DFT results

cubic SnIn$_3$Pt$_2$ (space group Pn-3m, No. 224)
functional: r²SCAN
formation energy from the elements: -0.58 eV per atom

tetragonal InAuPd$_2$ (space group P4/mmm, No. 123)
functional: r²SCAN
formation energy from the elements: -0.48 eV per atom

tetragonal Ca$_3$O$_5$C (space group I4/mcm, No. 140)
functional: r²SCAN
formation energy from the elements: -2.68 eV per atom

In2Al4As6H (space group C2)
functional: r2SCAN+rVV10
formation energy from the elements: -0.33 eV per atom

monoclinic LaYO$_4$ (space group P2$_1$/m, No. 11)
functional: r2SCAN+rVV10
formation energy from the elements: -3.23 eV per atom

orthorhombic RuLa$_5$Ge$_3$ (space group Pnma, No. 62), NSP calculation
functional: r²SCAN
formation energy from the elements: -0.81 eV per atom

cubic Nd$_3$AsSe$_3$ (space group P2$_1$3, No. 198)
functional: r2SCAN+rVV10
formation energy from the elements: -2.10 eV per atom

trigonal AlAu$_2$O$_2$ (space group P-3m1, No. 164)
functional: r²SCAN
formation energy from the elements: -1.61 eV per atom